DFT results

Formula & Space group & Method & Electron effective mass m* [mₑ] \\
\hline
Pb3SO6 & Cmcm & r²SCAN & 0.79 \\